Simulation summary

HSE06+BSE run on CsLiSe [P4/nmm] finished: refractive index at 589 nm with excitons = 2.305
DFT-HSE06 run on CsScSSe [R3m] finished: calculated band gap = 2.41 eV
DFT-PBEsol run on Sc2HfGaC [P4/mmm] finished: lowest optical phonon at the zone centre (negative if imaginary) = 118.7 cm⁻¹
DFT-PBEsol run on YAl2ScO6 [P1] finished: electron effective mass = 0.49 electron masses